crystal  space group  system  theory  remark  result
InGaZnO$_{4}$ in the amorphous state  -  O atom (neighbours Ga at 1.83 Å (which has 4 O), Zn at 2.07 Å (5 O), In at 2.25 Å (6 O)), pristine, quenched model 5, 1 eV broadening, energies calibrated against the measured ZnO peak  r²SCAN with a full core hole  such values missed their lab check; a learned potential made the glass  onset of the O K-edge absorption (where the cross-section reaches 0.25 Mb) 531.61 eV; centroid of the O K-edge absorption (over 528 to 548 eV) 538.05 eV; peak energy of the O K-edge absorption (1st of 3 peaks) 533.5 eV; peak energy of the O K-edge absorption (2nd of 3 peaks) 540.3 eV; peak energy of the O K-edge absorption (3rd of 3 peaks) 546.4 eV
(20$\bar{2}$1) twin boundary in WC-type MoP  -  -  RPBE  not checked against measurements  grain boundary energy 1.433 J/m²
anatase TiO2 with 1 Pb for Ti and 1 O vacancy in 12 formula units  -  lowest arrangement found, stress-free  r²SCAN+rVV10  this method missed its lab check; the rutile cell is partly reconstructed; the rutile cell can't hold a distortion that may lower it; the anatase cell is partly reconstructed; these methods wrongly put other TiO2 phases below rutile  energy relative to the rutile phase -49.9 meV per formula unit
ordered Hf$_{0.5}$Zr$_{0.5}$O$_{2}$  Pc  complex formed by a carbon atom occupying an oxygen lattice site and interstitial hydrogen, chemically ordered alloy, most stable configuration at every charge state  r²SCAN  its two charges lie on unlike sites or axes; not checked against measurements  transition level above valence band (-1/-3) 4.00 eV; pressure coefficient of the transition level's height above the valence band (-1/-3) 14 meV/GPa; pressure coefficient of the transition level's depth below the conduction band (-1/-3) -1 meV/GPa
a-Al$_{2}$O$_{3}$ (7.2 OH/nm²)  -  C atom (bonded to 3 H and C; 0.6 Å above the adsorbate-free surface's top heavy atom) of intact adsorbed acetylacetone (enol), θ = 0.90 nm⁻²  PBEsol ΔSCF on r²SCAN+rVV10 geometries  not checked against measurements; one small patch, and a learned potential made the glass; the surface is metastable, as it has a lower form  core-level C 1s binding-energy shift (relative to C bonded to 3 H and C in gaseous Hacac, 1.49 Å from its heavy neighbour) -0.90 eV
3C-silicon carbide  F$\bar{4}$3m  gold atom occupying a silicon lattice site  r²SCAN with HSE06 band edges  -  zero phonon line (electron capture at charge +1) 1.40 eV; relaxation energy (electron capture at charge +1) 0.21 eV; mean phonon energy (electron capture at charge +1) 86 meV; lower bound on the Huang Rhys factor (electron capture at charge +1) 2.4; classical barrier to nonradiative capture (electron capture at charge +1) 1.71 eV; emission width at 300 K (electron capture at charge +1) 0.33 eV
*Si$_{3}$H$_{8}$ → *SiH$_{3}$SiHSiH$_{3}$ + *H on NiSi$_{2}$(111) (Si-terminated)  -  -  harmonic transition-state theory on RPBE//rev-vdW-DF2  -  log10 of the backward rate constant in s⁻¹ (300 °C, per site at unit coverages) 1.6; log10 of the reaction probability per collision from the gas (300 °C) -11.7
clean (111) surface of aluminum  -  surface Al atom (bonded to 8 Al, and to F of the adsorbate; 0.2 Å above the adsorbate-free surface's top heavy atom; one of 2 alike) beside the adsorbed product of the step MoF6 → MoF5* + F*, θ = 0.91 nm⁻²  RPBE ΔSCF on r²SCAN+rVV10 geometries  its lab check passed, but had no case like this; the product may have lower forms  core-level Al 2p3/2 binding energy (from the Fermi level, calibrated to one measured line) 73.19 eV; core-level Al 2p3/2 binding-energy shift (relative to the substrate's own line) 0.54 eV
CuAu-ordered Ga$_{0.5}$Al$_{0.5}$As  -  germanium atom occupying an aluminum lattice site, ordered phase of the alloy  DD-RSH-CAM  a lower state may be missing; a charge may not be stable; this method missed its lab check on levels  zero phonon line (hole capture at charge 0) 1.82 eV; relaxation energy (hole capture at charge 0) 0.20 eV; mean phonon energy (hole capture at charge 0) 28 meV; lower bound on the Huang Rhys factor (hole capture at charge 0) 7.2; classical barrier to nonradiative capture (hole capture at charge 0) 3.26 eV; emission peak if radiative (hole capture at charge 0) 1.62 eV
amorphous oxide with a metal composition of In:Ga:Zn = 4:2:3  -  O atom (bonded to 1 In, 1 Ga and 1 Zn at 1.83 to 2.02 Å), quenched structure 2, no defects  r²SCAN  such values missed their lab check; a learned potential made the glass  quadrupole coupling C_Q of ¹⁷O 4.90 MHz; field-gradient asymmetry η 0.51
bare C54-TiSi2(001)  -  O atom (bonded to H and C, and to Ti of the surface) of intact adsorbed MeOH, coverage 0.64 per nm²  r²SCAN ΔSCF on r²SCAN+rVV10 geometries  not checked against measurements; the thin slab distorts; the surface is metastable, as it has a lower form  core-level O 1s binding-energy shift (relative to O bonded to H and C in gaseous MeOH, after adding the adsorbate-free surface's work function) -0.99 eV; initial-state part of the O 1s shift (relative to O bonded to H and C in gaseous MeOH, after adding the adsorbate-free surface's work function) 2.15 eV; final-state (screening) part of the O 1s shift (relative to O bonded to H and C in gaseous MeOH, after adding the adsorbate-free surface's work function) -3.14 eV
aqueous conversion of [Al(C2H3O3)(H2O)4]²⁺ (octahedral, singlet, ligand bound by 1 alcohol OH and 1 carboxyl O, protonated at coordinated alcohol O) to [Al(C2H3O3)(H2O)5]²⁺ (octahedral, singlet, ligand bound by 1 carboxyl O, protonated at alcohol O)  -  balanced by liquid water; ligand, in any protonation state: glycolate  r²SCAN-D4/SMD//B3LYP-D4 with no outer waters  not checked against measurements  standard Gibbs energy change at 25 °C 21.3 kJ/mol
reaction Cu(cod)* → Cu* + cod* on Al-terminated θ-CuAl2(001)  -  cod: 1,5-cyclooctadiene  RPBE//rev-vdW-DF2  the saddle has no imaginary mode on a rigid slab; the surface itself rearranges  activation barrier from the adsorbed reactant 0.58 eV
wurtzite GaN with germanium substituted on 18.8% of cation sites and a compensating cation-vacancy concentration of 6.25% of cation sites  -  cell and ions relaxed to zero stress, single Ga$_{36}$Ge$_{9}$N$_{48}$ SQS cell  r²SCAN  not checked against measurements  electromechanical coupling kt² 1.5 %
SnAu$_{2}$Sc$_{2}$  P4/mbm  r²SCAN geometry  LAK  -  ballistic conductance per area (across the (001) plane) 0.630 ×10¹⁵ S/m²; ballistic conductance per area (across the (100) plane) 0.225 ×10¹⁵ S/m²; ballistic conductance per area (across the (110) plane) 0.216 ×10¹⁵ S/m²; ballistic conductance per area (across the (101) plane) 0.591 ×10¹⁵ S/m²; ballistic conductance per area (across the (111) plane) 0.560 ×10¹⁵ S/m²
an isolated pair of neutral Ca and Ru atoms  -  lowest electronic state found, head-on collision, by centre-of-mass energy  scalar-relativistic Hartree-Fock  not checked against measurements  distance of closest approach (at 3000 eV) 0.3957 Å